Calculated properties

Q: What does r2SCAN give for WTl₂O₄ [Pnma]?
A: The ΔH_f is -1.8 eV/atom.
When WTl2O4 (phase not stated) is measured, the formation enthalpy is -1159 kJ/mol, or -1.716 eV/atom (298 K).

Q: What does r2SCAN give for NiCo₄Ta₄Li₄Ge₅ [I-4]?
A: The ΔH_f is -0.4 eV/atom.